Compound	Symmetry	Case	Theory	Remark	Result
CdTlBr3(001) surface	Pnma, no. 62	7.6 Å thin film	WC	doubtful: it includes the strain energy of another functional's geometry	γ_surf 0.1 J/m^2
CuFe4Hf5(101) surface	P4/mmm, no. 123	6.1 Å thin film	GGA-PBEsol	-	WF 4.0 eV
AlZn7Sr2	C222, no. 21	substitutional Ca impurity at the Sr site (Ca(Sr)), 1-in-6 replacement	r²SCAN	-	substitution energy 0.0 eV
AlYLa14	P4/mmm, no. 123	neutral La vacancy (V(La)) (site 1 of 5), 32-atom supercell	r²SCAN	-	mean outward displacement of first-shell atoms from the defect site 0.004 Å; largest displacement magnitude among host-lattice atoms 0.266 Å